reaction in which GaF inserts into the bond between H3Si and SiH3 / ωB97M-V (Psi4) / energy of reaction 5.02 kJ/mol / singlet–triplet gap of the inserting species 406.72 kJ/mol
substitutional S at Ge site 4 (4 Ge nearest neighbors) in layer 1 of the a-Ti0.33(Si,Ge)0.67/Si0.5Ge0.5 interface (sample 1) / r²SCAN (VASP, relaxed) / segregation energy with respect to a bulk site -1.47 eV / change in electron Schottky barrier height -0.500 eV / dopant-induced volume change 1.33 Å3
amorphous Ti0.62Si0.38 contact to Si with C substituted for Si at film site 11 (neighbours: 9 Ti, sample 4) / r²SCAN / dopant-induced volume change -0.213 Å3 / post-dopant-removal residual energy -0.0014 eV / absolute value of the volume change that persists after the dopant is removed 0.29 Å3
(100) twist boundary (Σ5) of iridium / PET-MAD (a learned potential) / specific grain-boundary energy 1.14 J/m2 / grain boundary expansion 0.254 angstrom
In_Ge substitutional defect with 1 Ti, 1 Ge and 3 Si nearest neighbors at site 4 in plane 3 of Si0.5Ge0.5/a-Ti0.33(Si,Ge)0.67 interface sample 4 / HSE06 with spin–orbit coupling / segregation energy with respect to a bulk site -0.758 eV / change in electron Schottky barrier height 0.469 eV
B-doped a-Ti0.50Si0.50/Si contact sample 15 (dopant on Si site 1, layer 1, coordination: 2 Ti + 3 Si) / a tunnelling model on r²SCAN (our DFT code, on VASP's structure) / log10(ρc [Ω·cm²]) -8.94
a Σ19(116) grain boundary in Cu with C in hole 1 and C in hole 3 and C for its roomy atom, in a 2-fold cell / r²SCAN / ΔE_seg per defect -0.823 eV / grain boundary expansion 0.533 angstrom / specific grain boundary resistance 0.4568 fΩ m²
O diffusion along the Si⁰–Si²⁺–NH pathway (NH in place of O) at the Si(001)/SiO2 interface under +1.0% strain (model B, entry 33, Si–Si bond length 2.37 Å, Si–O–Si bond angle 143°) / r²SCAN (CP2K, on a learned potential's structure, mesh: 2) / formation energy referenced to the atom in crystalline Si -1.26 eV / reaction energy ΔE for the diffusion step 4.10 eV
Σ5 (210) symmetric tilt grain boundary in copper / r²SCAN (our DFT code, on a learned potential's structure, coarse mesh) / specific grain-boundary energy 1.01 J/m2
+1.5% strained Ni/Ni/Co(0001) slab with adsorbed O atoms / HSE06 (VASP) / O adsorption energy at 1/4 ML coverage -1.99 eV / work-function change Δφ at 1/4 monolayer 1.78 eV
Ir Σ17(223) GB with interstitial H (site 2) and C (site 3) and substitutional N (loose site) and P (tight site) / PET-MAD (a learned potential) / ΔE_seg per defect -0.697 eV / specific grain-boundary energy -0.277 J/m2 / grain boundary expansion 1.19 angstrom
Σ13(510) copper grain boundary with the host atom at the small-volume site replaced by sulfur in a cell enlarged by a factor of 2 / PET-MAD (a learned potential) / ΔE_seg per defect -0.575 eV / grain boundary expansion 0.431 angstrom
Si hopping along O-Si⁴⁺-O at a thick Si(001)/SiO2 interface, model A (around 18: Si-O-Si 136° and 129°) at +0.7% strain / HSE06 (VASP, on a learned potential's structure) / formation energy referenced to the atom in crystalline Si 4.15 eV / energy barrier for the hop 1.08 eV
O hopping along Ge(for Si³⁺)-CH2(for O)-Si⁴⁺ in amorphous SiO2 with an oxygen vacancy (across 42: Si-O-Si 155°) / PET-MAD (a learned potential) / reaction energy ΔE for the diffusion step -0.669 eV / energy barrier for the hop 1.37 eV
a Σ11(113) grain boundary in Cu with O in hole 1, in a 3-fold cell / LDA (CP2K, unrelaxed, minimal basis) / specific grain boundary resistance 0.3595 fΩ m²
O/Rh(1 ML)/Os(0001) (ε = +1.6%) / the mean of r²SCAN and BEEF-vdW / O adsorption energy at 1/4 ML coverage -1.86 eV / oxygen adsorption energy for the coverage step from 1/4 to 1/2 ML -1.38 eV / differential Ead of O (θ from 1/2 to 1 ML) -1.02 eV / work-function change Δφ at 1/4 monolayer 0.92 eV / vertical vibrational frequency of oxygen at a coverage of 1/4 monolayer 498 cm-1 / E(swapped) − E(unswapped) for the top two layers under oxygen 0.13 eV atom⁻¹
O hopping along O-Si⁴⁺-O in amorphous SiO2, model B (around 50: Si-O-Si 129° and 134°) at -2.1% strain / HSE06 (VASP, on a learned potential's structure) / formation energy referenced to the atom in crystalline Si 4.31 eV / energy barrier for the hop 2.20 eV
reaction in which Al(OH) inserts into the bond between H3Ge and OH / CCSD(T) (PySCF, jul-cc-pV(D+d)Z) / binding energy Eb of the complex 46.18 kJ/mol / barrier to insertion 11.77 kJ/mol / energy of reaction -189.06 kJ/mol
N migration along O-Si⁴⁺-S (S substituting for O) at the Si(111)/SiO2 interface (model A, around site 10, Si-O-Si angles 133° and 122°) / HSE (remark: the structure didn't stay intact) / reaction energy ΔE for the diffusion step -1.89 eV / energy barrier for the hop 0.983 eV
substitutional As on Si site 1 of plane 3, with 4 Si nearest neighbors, in sample 14 of an amorphous Ti0.50Si0.50 contact to Si / r²SCAN / dopant-induced volume change 6.26 Å3 / post-dopant-removal residual energy 0.00017 eV / absolute value of the volume change that persists after the dopant is removed 0.16 Å3
a Σ3(111) grain boundary in Ir with Cl for its roomy atom, in a 2-fold cell / PET-MAD (a learned potential, grain ang: 18, relaxed ang: 12) / ΔE_seg per defect -1.69 eV / specific grain-boundary energy -2.00 J/m2 / grain boundary expansion 1.44 angstrom
substitutional P on Si site 3 (1 Ti, 1 Ge and 2 Si neighbors) in plane 1 of the amorphous Ti0.50(Si,Ge)0.50/Si0.5Ge0.5 interface (sample 1) / r²SCAN (VASP, relaxed, force limit: 0.01) / segregation energy with respect to a bulk site -0.947 eV / change in electron Schottky barrier height -0.280 eV / dopant-induced volume change -0.0946 Å3
Σ19(116) Mo grain boundary with B at interstitial sites 1 and 2 / PET-MAD (a learned potential) / ΔE_seg per defect -2.55 eV / specific grain-boundary energy -0.788 J/m2 / grain boundary expansion 0.437 angstrom
chemisorbed oxygen on W(110) dosed at 200 K with 30 L of O2 / the mean of r²SCAN and BEEF-vdW / incremental adsorption energy per atom for the last O atoms -3.38 eV / adsorption energy averaged over all adsorbed O atoms -3.86 eV